Calculated properties

* amorphous SiBCN (hydrogen content 8 at.%, cell composition Si28B24N54C8H10), one N2 molecule, most stable site in a single supercell, center 3 Å from the nearest unperturbed host atom, shortest guest–host distance d(N–H) = 2.62 Å: rev-vdW-DF2 on r2SCAN+rVV10 geometries (remark: not checked against measurements; the glass is a bond-switching model; for the intact gas, which may also react with the glass) E_sol (vs. free gas, < 0 if bound) -0.30 eV
* Ti2AlN (space group P63/mmc), Co on the N site (Co_N): RPBE on r2SCAN geometries (remark: not checked against measurements) dissolution energy of Co with bulk Co and N2 as reference states 6.25 eV
* titanium diboride (space group P6/mmm), Al interstitial (Al_i): RPBE on r2SCAN geometries (remark: not checked against measurements; may not be converged with the cell's size; it pushes an atom of B off its site) impurity formation energy of Al with μ_Al = E_bulk(Al) 9.17 eV
* glassy SiO2, one H2O molecule, most stable site in a single supercell, center 2.69 Å from the nearest unperturbed host atom, shortest guest–host distance d(H–O) = 2.06 Å: r2SCAN+rVV10 (remark: not checked against measurements; a learned potential made the glass) E_sol (vs. free gas, < 0 if bound) -0.49 eV, solution-energy zero-point correction ΔE_ZPE 0.07 eV
* pentatitanium trisilicide (space group P63/mcm), Mo on the Ti site (Mo_Ti), most stable of the symmetry-inequivalent sites: RPBE on r2SCAN geometries (remark: not checked against measurements) heat of solution of molybdenum (references: bulk Mo and bulk Ti) 0.14 eV
* silicon-rich hydrogenated amorphous silicon nitride (SiN:H) with 13% H (modelled as Si52N56H16), one H2O molecule, at one cell's lowest site, centred 2.13 Å from the nearest atom of the undisturbed glass, closest contact H to H 1.71 Å: PBE0-D3(BJ) on r2SCAN+rVV10 geometries (remark: not checked against measurements; the glass is a bond-switching model; for the intact gas, which may also react with the glass) E_sol (vs. free gas, < 0 if bound) -0.70 eV
* cobalt monosilicide (space group P213), F interstitial (F_i), most favorable position, F surrounded by 2 Si and 2 Co atoms, with respect to F in gaseous F2: DFT-r2SCAN (remark: not checked against measurements) solution energy without ZPE correction 2.86 eV, zero-point-corrected energy of solution ΔE_sol 2.91 eV
* cobalt disilicide (space group Fm-3m), Ti on the Si site (Ti_Si), chemical-potential range limited by precipitation of the pure elements or by vacancies forming spontaneously, without other compounds as competing phases: optB86b-vdW on r2SCAN geometries (remark: not checked against measurements) Ti impurity formation energy in the Co-rich limit, referenced to bulk Ti -0.92 eV, Ti impurity formation energy in the Si-rich limit, referenced to bulk Ti -0.25 eV
* tungsten disilicide (space group I4/mmm), Pt on the Si site (Pt_Si): optB86b-vdW on r2SCAN geometries (remark: not checked against measurements; may not be converged with the cell's size) heat of solution of platinum (references: bulk Pt and bulk Si) 1.75 eV
* NbB2 (space group P6/mmm), Ru on Nb's site: DFT-r2SCAN (remark: not checked against measurements; the ideal crystal is unstable in this method) heat of solution of ruthenium (references: bulk Ru and bulk Nb) 2.41 eV
* vanadium mononitride (space group P-6m2), Cu on the vanadium site (Cu_V), chemical-potential range limited by precipitation of the pure elements or by vacancies forming spontaneously, without other compounds as competing phases: DFT-r2SCAN (remark: not checked against measurements) Cu impurity formation energy in the V-rich limit, referenced to bulk Cu 4.81 eV, Cu impurity formation energy in the N-rich limit, referenced to bulk Cu 2.10 eV
* titanium trialuminide (space group I4/mmm), C bound to the Ti vacancy, C neighbouring 4 Al and 1 Ti, vacancy creation included, C from CH4 precursor giving off H2, Ti removed to its elemental phase: r2SCAN+rVV10 on rescaled r2SCAN geometries (remark: not checked against measurements; a site further from the vacancy may bind it more) solution energy without ZPE correction 4.74 eV, energy of solution corrected for zero-point vibrations using r2SCAN frequencies 4.18 eV